1. tetragonal Ti2RuZn [P4/mmm], +1% uniaxial deformation along [001]: rev-vdW-DF2 DOS within ~0.2 eV of EF 0.466 states/eV per atom, average electron speed at the Fermi level 3.146 10⁵ m/s, strain energy Es 0.509 meV per atom, longitudinal stress in uniaxial tension (+) or compression (−) 1.093 GPa
2. 33R-silicon carbide, -1.5% (0001) biaxial strain: HSE06 theoretical bandgap energy 2.81 eV [lab value: unstrained SiC (33R, R3m): band gap 3.0 eV (4.2 K)]